DFT results

- AlCTi2 MAX phase: DFT (r2SCAN) E_form -0.79 eV/atom
- In6MoO12(10-11) [R-3], terminated by InO2 over In: DFT (r2SCAN) energy of occupied surface states above the valence band maximum 0.48 eV, azimuthally averaged tensile surface stress -1.2 N/m
- YZnPO [R-3m], neutral P vacancy, P-rich: DFT (r2SCAN) unrelaxed formation energy E_f 3.84 eV
- zinc-blende gallium arsenide [F-43m], vacancy–H complex (V(Ga)–H(i)): hybrid DFT (HSE06) (remark: v_Ga–H_i can rearrange into a lower defect; v_Ga can rearrange into a lower defect) E_bind (energy cost of separating the pair) for V(Ga)^- + H(i)^+ ⇌ (V(Ga)–H(i))^0 1.71 eV, E_bind (energy cost of separating the pair) for V(Ga)^2- + H(i)^+ ⇌ (V(Ga)–H(i))^- 1.95 eV, E_bind (energy cost of separating the pair) for V(Ga)^3- + H(i)^+ ⇌ (V(Ga)–H(i))^2- 2.22 eV
- Ho(OH)2Cl [P21/m]: r2SCAN+rVV10 (remark: 4f levels left out) E_exf per unit area 51.1 meV/Å^2, E_exf per atom 93 meV/atom, single-layer ionisation potential 7.63 eV, monolayer electron affinity 2.60 eV, monolayer thickness excluding van der Waals radii 5.30 angstrom
- MnRuSi2Y(001) [I-4m2], terminated by Y over Si and, on the other side, terminated by Si over MnRu: DFT (r2SCAN) average surface energy 1.88 J/m^2, isotropic part of the mean tensile surface stress 0.1 N/m
- Bi2MgNi2Zr(110) [I-42d], terminated by Bi2MgNi2Zr over Bi2MgNi2Zr: DFT (r2SCAN) work function φ 3.88 eV
- Al2GaIr2NiTi3(010) [Amm2], terminated by TiNiGa over Al: DFT (r2SCAN) work function φ 4.42 eV
- zinc orthotitanate(001) [Imma], terminated by Zn over 2 O, from the bulk band edges: DFT (r2SCAN) CBM depth below vacuum 4.21 eV
- B2CoO6Sr2(20-1) [C2/m], terminated by O over B: r2SCAN+U change in distance of the outermost O atoms from the slab midplane on relaxation 0.14 angstrom
- CdLu2S4 thiospinel(111), terminated by a half-occupied layer of Lu over Cd: DFT (r2SCAN) energy of occupied surface states above the valence band maximum 0.14 eV, azimuthally averaged tensile surface stress -0.4 N/m
- lead telluride [Cmcm]: r2SCAN+rVV10 monolayer thickness excluding van der Waals radii 3.27 angstrom, bulk layer spacing d 6.35 angstrom, shortest interlayer contact 4.03 angstrom
- Cu2S2Tl(101) [I4/mmm], terminated by S over Cu: DFT (r2SCAN) work function φ 5.36 eV
- CdHg3S4 [I-42m], native Hg interstitial: r2SCAN+rVV10 with HSE06 band edges (remark: further charges may be stable) ε(2+/+) − E_v 0.81 eV, E_c − ε(2+/+) 0.01 eV, ε(+/0) − E_v 0.82 eV, E_c − ε(+/0) 0.00 eV
- CdxAg1−xS (x = 0.75) [P63mc], random alloy: r2SCAN+rVV10 E_mix 36.2 meV/atom, solid-solution interaction parameter W 0.386 eV per shared site, spin magnetisation per atom 0.00 μB per atom, crystallographic density D_x 4.88 g/cm3, unit-cell volume increase over the Vegard value 0.4 %
- C2H10N2O6P2Zn2 [P21/c], N vacancy, in equilibrium with the phases into which the crystal would decompose: r2SCAN+rVV10 with HSE06 band edges E_form (E_F at midgap) 2.07 eV